Within revPBE, the (1 0 1) surface plane of tetragonal CoNiSi$_4$ (space group P4/mmm) (9.2 Å film) (remark: doubtful: it includes the strain energy of another functional's geometry) is found to have a surface energy per unit area of 1.20 J/m2. Within PET-MAD-S 1.6 (machine-learned potential), the (11-20) surface of MgZnSSe (space group P3m1) (4.1 Å film) is found to have a surface energy per unit area of 0.45 J/m2. The (11$\bar{2}$0) surface plane of rhombohedral VGe$_2$Sb (space group R3m) (5.5 Å film) was studied in PBEsol, where its surface energy per unit area equals 0.70 J/m2. The (110) surface of rock-salt NaBr (space group Fm-3m) (4.2 Å film) was studied in AM05, where its surface energy per unit area equals 0.22 J/m2. Measurements on NaBr (Fm-3m) find a surface energy of 0.178 J/m² ((001) face, extrapolated to 0 K, cleavage or contact angle). Within PBEsol, the (1 0 0) surface plane of tetragonal NiAgCu$_2$ (space group I$\bar{4}$m2) (7.4 Å film) is found to have a surface energy per unit area of 1.70 J/m2. Within PBEsol, the (1 0 0) surface plane of monoclinic Au$_3$CuSn$_4$ (space group C2/m) (10.8 Å film) is found to have a surface energy per unit area of 1.01 J/m2. Within RPBE, the (0 0 1) surface plane of monoclinic BaSeS$_3$ (space group P2$_1$/m) (13.6 Å film) (remark: doubtful: it includes the strain energy of another functional's geometry) is found to have a surface energy per unit area of 0.01 J/m2. The (1 1 0) surface plane of orthorhombic BaSrF$_2$Cl$_2$ (space group Imma) (8.6 Å film) was studied in PBE+D4 (remark: doubtful: it includes the strain energy of another functional's geometry), where its surface energy per unit area equals 0.48 J/m2. Within PET-OMat-S (machine-learned potential), the (1 0 1) surface plane of tetragonal La$_2$Cu$_2$In (space group P4/mbm) (5.3 Å film) is found to have a surface energy per unit area of 0.86 J/m2. Within r2SCAN, the (1 1 0) surface plane of gallium phosphide (9.6 Å film) (remark: doubtful: it includes the strain energy of another functional's geometry) is found to have a surface energy per unit area of 0.93 J/m2. When it is measured, the surface energy is 1.9 J/m² (zinc-blende, (110) face). Within PBE, the (11-20) surface of ZnSiP2 (space group P3m1) (3.7 Å film) (remark: doubtful: it includes the strain energy of another functional's geometry) is found to have a surface energy per unit area of 0.39 J/m2. The (11-20) surface of hexagonal Y2O2S (space group P-3m1) (7.5 Å film) was studied in LDA (remark: doubtful: it includes the strain energy of another functional's geometry), where its surface energy per unit area equals 1.42 J/m2. Within PBE, the (110) surface of zinc-blende GaSb (space group F-43m) (11.0 Å film) is found to have a surface energy per unit area of 0.46 J/m2. The (0 0 1) surface plane of rutile vanadium dioxide (space group P4$_2$/mnm) (7.0 Å film) was studied in vdW-DF, where its surface energy per unit area equals 1.42 J/m2. Within PBE, the InGaAl2N4(1 0 0) surface (space group I-4) (t_film = 9.2 Å) is found to have a surface energy per unit area of 2.42 J/m2. The (11$\bar{2}$0) surface plane of trigonal ordered In$_{0.5}$Ga$_{0.5}$Bi (space group P3m1) (7.0 Å film) was studied in PBE+D3 (remark: doubtful: it includes the strain energy of another functional's geometry), where its surface energy per unit area equals 0.37 J/m2. Within PBEsol, the (11$\bar{2}$0) surface plane of trigonal GeSi$_2$C$_2$Sn (space group P3m1) (7.0 Å film) is found to have a surface energy per unit area of 1.12 J/m2. The (0 1 0) surface plane of orthorhombic FeCoNi (space group Imm2) (5.3 Å film) was studied in PBEsol, where its surface energy per unit area equals 2.82 J/m2. The (0 0 1) surface plane of tetragonal RhNiAs (space group P4/nmm) (12.2 Å film) was studied in PBEsol, where its surface energy per unit area equals 1.71 J/m2. The (0 1 0) surface plane of monoclinic CdBiS$_2$Br (space group C2/m) (6.0 Å film) was studied in r2SCAN, where its surface energy per unit area equals 0.56 J/m2. Within MACE-MPA-0 (machine-learned potential), the (1 0 0) surface plane of tetragonal CoCdAs (space group P4/nmm) (8.0 Å film) is found to have a surface energy per unit area of 0.53 J/m2. Within PBEsol, the (11$\bar{2}$0) surface plane of trigonal NiCdZnSn (space group P3m1) (4.2 Å film) is found to have a surface energy per unit area of 0.95 J/m2. Within PET-OMAD-S (machine-learned potential), the (010) surface of Ta2WMo2 (space group Fmmm) (9.1 Å film) is found to have a surface energy per unit area of 2.90 J/m2. The (11$\bar{2}$0) surface plane of h-magnesium oxide (space group P6$_3$/mmc) (7.0 Å film) was studied in LAK (remark: doubtful: it includes the strain energy of another functional's geometry), where its surface energy per unit area equals 1.37 J/m2. When MgO (Fm-3m) is measured, the mean surface energy is 1 J/m² (298 K, in vacuum or inert gas). The (0 1 0) surface plane of monoclinic ordered Ga$_{0.75}$Al$_{0.25}$N (space group Cm) (8.0 Å film) was studied in SevenNet-l3i5+D3(BJ) (machine-learned potential), where its surface energy per unit area equals 2.17 J/m2. Within PBE, the (010) surface of Zr2GaBi (space group Amm2) (7.8 Å film) (remark: doubtful: it includes the strain energy of another functional's geometry) is found to have a surface energy per unit area of 1.33 J/m2. Within PBE, the (11-20) surface of PTaC2 (space group R3m) (9.1 Å film) (remark: doubtful: it includes the strain energy of another functional's geometry) is found to have a surface energy per unit area of 1.00 J/m2. The (1 0 0) surface plane of orthorhombic GaAl$_2$As$_3$ (space group Imm2) (8.1 Å film) was studied in PET-OMAD-S (machine-learned potential), where its surface energy per unit area equals 0.73 J/m2. The (111) surface of L12 TiPd3 (space group Pm-3m) (8.9 Å film) was studied in SevenNet-l3i5 (machine-learned potential), where its surface energy per unit area equals 1.21 J/m2. Within revPBE+D3, the (11$\bar{2}$0) surface plane of rhombohedral cesium hexafluoroantimonate (space group R$\bar{3}$) (12.2 Å film) is found to have a surface energy per unit area of 0.26 J/m2. The (11-20) surface of CdSnAs2 (space group R-3m) (8.0 Å film) was studied in r2SCAN, where its surface energy per unit area equals 0.52 J/m2. The (1 0 0) surface plane of orthorhombic ordered AlP$_{0.5}$As$_{0.5}$ (space group Pmn2$_1$) (9.9 Å film) was studied in LDA (remark: doubtful: it includes the strain energy of another functional's geometry), where its surface energy per unit area equals 0.98 J/m2.